Electrons in GaSe2 (P-1) was studied in r2SCAN with spin–orbit coupling (remark: The undoped crystal's own electrons and holes change the coefficient by 10 μV/K or more up to 10¹⁸ per cm³ at 900 K, and the second set's often at heavier doping and lower temperature too. Those values hang on the gap, and on giving electrons and holes the same relaxation time. r2SCAN usually makes a gap too narrow. HSE06 gives these bands a gap of 1.34 eV), where its thermoelectric power (TEP) at 900 K with doping of 1e+18 per cubic centimetre equals -397 uV/K, its thermoelectric power (TEP) at 900 K with doping of 1e+19 per cubic centimetre equals -362 uV/K, its thermoelectric power (TEP) at 900 K with doping of 1e+20 per cubic centimetre equals -198 uV/K and its thermoelectric power (TEP) at 900 K with doping of 1e+21 per cubic centimetre equals -92 uV/K.